Compound & System & Method & Remark & e²qQ/h for ⁶⁹Ga [MHz] & Voronoi atomic spin population ρ [electrons] \\
\hline
hexagonal GaN & vacancy–Mn defect pair (V(Ga)–Mn(Ga)), charge -3, spin 2, about Cs symmetry, nucleus: Ga with 4 N at 1.90 to 1.95 Å, 3.23 Å from the atom with the most spin & PBEsol on HSE06 geometries & may be spin-contaminated & -10.7 & 0.013 \\